Calculated properties

a-InGaZnO4 (low density, 5.24 g/cc), O atom (bonded to 3 In; 2.15 Å from the defect) at interstitial H (charge +1; as a hydroxyl; nearest metals Zn at 2.5 Å, Zn at 2.6 Å, Zn at 2.6 Å, In at 2.7 Å and In at 3.2 Å) by DFT (r2SCAN) (remark: not checked against measurements; a learned potential made the glass; includes a lasting rearrangement of the glass; without the cell's charged background, about 0.2 eV higher per unit of positive charge; with the core hole its sign may differ) => initial-state O 1s binding-energy shift (relative to its element's mean in the defect-free film) 0.00 eV, initial-state O 1s binding-energy shift (relative to the same atom without the defect) 0.36 eV